Calculated properties

## amorphous SiO2 with 4.1 OH per nm², band of the antisymmetric deformation of CH3 bonded to N (mixed with the antisymmetric deformation of CH3 bonded to C; scissor of CH2 bonded to C and N; 4 modes per cell) at the reacting site before the step (O)2Hf(NEtMe)2* + H2O → (O)2Hf(NEtMe)(OH)* + HNEtMe (earlier: Hf(NEtMe)4 binds at O-H and loses NEtMe as HNEtMe, then the grafted group loses NEtMe as HNEtMe to another O-H), 1.5 nm² cell
r²SCAN+rVV10 results
remark: such values missed their lab check in r2SCAN+rVV10; one small patch, and a learned potential made the glass
lower end of the band's harmonic frequency range: 1463 1/cm
harmonic wavenumber of the highest mode in the band: 1494 1/cm
harmonic vibrational wavenumber for light polarised along the surface normal: 1470 1/cm
harmonic wavenumber ν̃ probed by an in-plane electric field: 1481 1/cm

## bare Ru(0001) surface, band of the torsion of CH3 bonded to N (the higher in wavenumber of 2 such; 6 modes per cell) at the reacting site after the step Ta(NMe2)5 → Ta(NMe2)4* + NMe2*, cell covering 1.0 square nanometres
r²SCAN+rVV10 results
remark: such values missed their lab check in r2SCAN+rVV10; the product may have lower forms
lower end of the band's harmonic frequency range: 345 1/cm
harmonic wavenumber of the highest mode in the band: 445 1/cm